Calculated properties

surface reaction IrF6_ads → IrF5_ads + F_ads on Ir(111) with 21.3 × 10¹⁴ cm⁻² of preadsorbed B, lateral cell area: 1.03 nm² by rev-vdW-DF2 (remark: this method missed its lab check on clean surfaces' barriers; the surface itself rearranges; the search may have missed a lower arrangement of the layer; it binds differently on the clean surface) -> energy of the transition state less that on the clean surface, both relative to the gas -2.66 eV